Calculated properties

Task: estimate the r2SCAN+rVV10 result for AgHg2AlTe4 (space group I-42m).
Answer: calculated band gap E_g 0.54 eV